Q: What does DFT (r2SCAN) give for Ta4VRu3 (space group Pmmm)?
A: The interband part of Im ε(ω) at a photon energy of 0.5 eV is 60, the interband part of Im ε(ω) at a photon energy of 0.75 eV is 47, the interband part of Im ε(ω) at a photon energy of 1 eV is 41, the interband part of Im ε(ω) at a photon energy of 1.25 eV is 40, the interband part of Im ε(ω) at a photon energy of 1.5 eV is 36 and the interband part of Im ε(ω) at a photon energy of 2 eV is 31.

Task: estimate the DFT (r2SCAN) result for HfTiInAl (space group P4mm, tetragonal).
Answer: stiffness coefficient c11 188 GPa, stiffness coefficient c12 75.4 GPa, stiffness coefficient c13 69.3 GPa, stiffness coefficient c33 181 GPa, stiffness coefficient c44 86.3 GPa and stiffness coefficient c66 42.1 GPa

Q: What does DFT (r2SCAN) give for Ca6MgGa (space group I4/mmm)?
A: The volume is 34.9 A^3/atom.

Task: estimate the r²SCAN shifted to the HSE06 gap result for AgBi₃O₆ (space group P2/m, monoclinic).
Answer: calculated onset–gap separation (E_onset − E_gap) 0.15 eV, direct optical absorption onset E_onset at 10 μm⁻¹ 1.77 eV, direct-transition absorption coefficient α(589 nm) 11 per μm and ideal solar conversion efficiency of a 0.5 micron thick PV cell without phonon-assisted absorption 26.4 %